{"formula": "Zr2TiO6", "sg": "P42/mnm", "case": "(001) surface, 14.1 Å film", "xc": "HISS", "CBM depth below vacuum [eV]": 1.35}
{"formula": "tetragonal BeZn3S4(100)", "sg": "I-42m, no. 121", "case": "10.5 Å thick film", "xc": "r2SCAN meta-GGA", "CBM depth below vacuum [eV]": 4.91}
{"formula": "trigonal KMnSbI6(11-20)", "sg": "P312, no. 149", "case": "3.8 Å thick film", "xc": "DFT (PBEsol)", "remark": "doubtful: a label or description may not fit the structure that was computed", "CBM depth below vacuum [eV]": 4.47}
{"formula": "SrLaAgSe3", "sg": "P21/m", "case": "(010) surface, 8.5 Å film", "xc": "HSE06 hybrid DFT", "CBM depth below vacuum [eV]": 2.93}
{"formula": "orthorhombic LuBiO3(100)", "sg": "Pnma, no. 62", "case": "12.2 Å thick film", "xc": "WC", "CBM depth below vacuum [eV]": 3.17}
{"formula": "monoclinic Rb5H3Cl2(010)", "sg": "C2/m, no. 12", "case": "8.7 Å thick film", "xc": "r2SCAN meta-GGA", "remark": "doubtful: the cells may differ in a second way, such as a distortion that only some of them made, so their differences needn't come from the stated change", "CBM depth below vacuum [eV]": 0.44}
{"formula": "rhombohedral ordered Mg0.2Hg0.8Te(010)", "sg": "R3m, no. 160", "case": "4.6 Å thick film", "xc": "AM05", "CBM depth below vacuum [eV]": 3.32}
{"formula": "orthorhombic Pb2SnS3(010)", "sg": "Pmmn, no. 59", "case": "18.6 Å thick film", "xc": "rMS-RPBEl", "CBM depth below vacuum [eV]": 2.83}